the Boltzmann equation for a metal (on r²SCAN's electron-phonon coupling, with PBEsol's spin-orbit correction) predicts that trigonal Sc3Sb2S [P-3m1, #164] has a conduction-electron mean free path at 300 K calculated with r2SCAN plus any correction for spin-orbit interaction of 6.4 nm, a ρph(300 K) of 41.19 micro-ohm cm, a r2SCAN resistivity of a square wire of width 8 nm at 300 K, including any spin-orbit correction of 56.8 micro-ohm cm, an electron transport relaxation time τtr at 300 K (Drude model, r2SCAN, incl. any SOC correction) of 11.5 fs, a resistivity along the most resistive direction divided by that along the least resistive (r²SCAN, any spin-orbit correction included) of 2.17 and an electrical resistivity due to phonon scattering at 300 K in the direction of highest conductivity (r²SCAN plus any spin-orbit coupling correction) of 33.78 micro-ohm cm. anisotropic Eliashberg theory in r²SCAN predicts that monoclinic Al3Au7Ca2 [P2/m, #10] has an anisotropic Eliashberg Tc (r2SCAN) of 2.7 K. HSE predicts that orthorhombic BaTeS3 [Pnma, #62] has a calculated Eg of 2.77 eV. r²SCAN predicts that the (201) monoclinic V2Hf2C3 surface [C2/m, #12] has an E_surf of 2.45 J/m^2.